Calculated properties

When monoclinic HfPtS₄ in #10 (+1.5% biaxial strain in the (100) plane, other dimensions held) is calculated with SevenNet-0+D3(BJ) (machine-learned potential), the strain energy is 4.074 meV atom⁻¹ and the average in-plane stress (σxx + σyy)/2 (tensile > 0) is 2.221 GPa.
When hexagonal ordered W₀.₅Mo₀.₅SSe in #187 is calculated with MACE-MPA-0+D3(BJ) (machine-learned potential), the K0 is 54 GPa.
When cubic NaPF₆ in #225 is calculated with rev-vdW-DF2, the calculated direct gap Eg,dir is 6.817 eV.
We ran DFT-LDA on rutile TiO₂ in #136 (+3% uniaxial strain along [001], other dimensions held) and found that its strain energy is 14.26 meV atom⁻¹ and its σ_uniaxial (tensile > 0) is 14.65 GPa.